Calculated properties

Ag1 Co2 (space group P-3m1) by DFT-r2SCAN → mean density of states in a window of roughly ±0.2 eV centred on E_F 0.630 states/eV per atom, electron spin polarization in an energy window around E_F -57.38 %, maximum spin magnetic moment on a single atom 1.995 Bohr magnetons
Mg3 Sr4 Zn2 (space group C2/m), (110) facet, 4.3 Å film by DFT-PBEsol (remark: doubtful) → mean density of states in a window of roughly ±0.2 eV centred on E_F 0.984 states/eV per atom
Ag3 Zr2 (space group I4/mmm), (110) facet, 7.1 Å film by DFT-HSE06 → mean density of states in a window of roughly ±0.2 eV centred on E_F 0.656 states/eV per atom
Nb4Mo (space group I4/m), (110) surface, 15.4 Å film by DFT-r2SCAN → mean density of states in a window of roughly ±0.2 eV centred on E_F 0.993 states/eV per atom
Au1 Co1 Sn4 (space group P4/mmm), (101) facet, 14.8 Å film by BEEF-vdW → mean density of states in a window of roughly ±0.2 eV centred on E_F 0.547 states/eV per atom
Cr3 Rh4 (space group I4/mmm) by DFT (LDA) → mean density of states in a window of roughly ±0.2 eV centred on E_F 0.986 states/eV per atom
Co1 Fe1 Ni2 Pt4 (space group I4/mmm), (100) facet, 3.8 Å film by DFT-PBEsol → mean density of states in a window of roughly ±0.2 eV centred on E_F 1.513 states/eV per atom, electron spin polarization in an energy window around E_F -59.92 %, maximum spin magnetic moment on a single atom 3.148 Bohr magnetons
Zn3 Zr2 (space group Cmcm), (001) facet, 4.2 Å film by DFT-r2SCAN → mean density of states in a window of roughly ±0.2 eV centred on E_F 1.014 states/eV per atom
Al2 Fe1 Mn1 (space group Cmcm), (110) facet, 8.1 Å film by DFT-HSE06 → mean density of states in a window of roughly ±0.2 eV centred on E_F 0.296 states/eV per atom, electron spin polarization in an energy window around E_F -10.83 %, maximum spin magnetic moment on a single atom 3.810 Bohr magnetons
NiSnSb2 (space group P3m1), (11-20) surface, 8.2 Å film by mBEEF → mean density of states in a window of roughly ±0.2 eV centred on E_F 0.420 states/eV per atom
Ag4 Au1 In1 (space group Cmmm), (100) facet, 6.1 Å film by r2SCAN+SOC (remark: doubtful) → mean density of states in a window of roughly ±0.2 eV centred on E_F 0.295 states/eV per atom
Cr3Si4 (space group I4/mmm), (110) surface, 4.3 Å film by r2SCAN+SOC → mean density of states in a window of roughly ±0.2 eV centred on E_F 0.448 states/eV per atom, maximum spin magnetic moment on a single atom 1.904 Bohr magnetons, max. abs. orbital moment on a single atom 0.002 Bohr magnetons
As2 Ga1 In2 Sb1 (space group P-3m1), (10-10) facet, 6.8 Å film by DFT-PBEsol (remark: doubtful) → mean density of states in a window of roughly ±0.2 eV centred on E_F 0.438 states/eV per atom
Co1 S3 V1 (space group P21/m), (100) facet, 5.8 Å film by r2SCAN+rVV10 → mean density of states in a window of roughly ±0.2 eV centred on E_F 0.871 states/eV per atom
B2 Ir2 Y1 (space group Fddd), (010) facet, 9.2 Å film by DFT-PBEsol → mean density of states in a window of roughly ±0.2 eV centred on E_F 0.432 states/eV per atom
Cu1 Rh4 (space group I4/m), (110) facet, 8.4 Å film by r2SCAN+SOC → mean density of states in a window of roughly ±0.2 eV centred on E_F 1.510 states/eV per atom
Sc2Ru3Al (space group Cmmm), (100) surface, 10.8 Å film by DFT-PBEsol → mean density of states in a window of roughly ±0.2 eV centred on E_F 0.980 states/eV per atom
PdAl (space group P213), (110) surface, 6.9 Å film by DFT-HSE06 → mean density of states in a window of roughly ±0.2 eV centred on E_F 0.311 states/eV per atom
copper dioxide (space group R-3m), two-dimensional structure, 1 layer by LDA+U → mean density of states in a window of roughly ±0.2 eV centred on E_F 1.560 states/eV per atom
VMo (space group P4/nmm), (110) surface, 10.8 Å film by DFT-PBEsol → mean density of states in a window of roughly ±0.2 eV centred on E_F 0.913 states/eV per atom
W4Cr5 (space group I4/mmm) by DFT-PBEsol → mean density of states in a window of roughly ±0.2 eV centred on E_F 0.616 states/eV per atom, VRH shear modulus G 139.0 GPa, E_Hill 359.9 GPa, C11 503.8 GPa, C12 180.8 GPa, C13 187.0 GPa
yttrium disilicide (space group P6/mmm), (10-11) facet, 10.4 Å film by DFT-r2SCAN → mean density of states in a window of roughly ±0.2 eV centred on E_F 0.417 states/eV per atom
trisilver tetroxide (space group P21/c), (010) facet, 4.6 Å film by DFT-r2SCAN → mean density of states in a window of roughly ±0.2 eV centred on E_F 0.732 states/eV per atom
Fe4Zn3 (space group I4/mmm), (101) surface, 8.6 Å film by DFT-PBEsol → mean density of states in a window of roughly ±0.2 eV centred on E_F 0.872 states/eV per atom, electron spin polarization in an energy window around E_F -24.27 %, maximum spin magnetic moment on a single atom 2.727 Bohr magnetons